Calculated properties

Within transition-state theory on optB88-vdW//r²SCAN+rVV10 (no better than guessing on published processes), the initial uptake of WCl5 after the inhibitor acetylacetone (enol) (100 Pa; a layer with a one-molecule gap in each cell wherever it stays) on bare W(110) vs. amorphous Si3N4 (4.3 nm⁻² NH2, 4.3 nm⁻² NH) (precursor partial pressure 10 Pa) (remark: r2SCAN+rVV10 missed its lab check on sticking probabilities; first steps on ideal surfaces, not a film's selectivity; one patch of a glass that a learned potential made; the limits are for a further step that takes 1 s or no time; the slab has a lower form; this approach missed its lab check on selectivity; uptake on W(110) may be too high) is found to have a lower estimate of log10 of the relative uptake rate, W(110) vs. Si3N4, at T = 250 °C of 0.0 and a log10(uptake rate on W(110) / uptake rate on Si3N4) at 250 °C, upper limit of 7.6.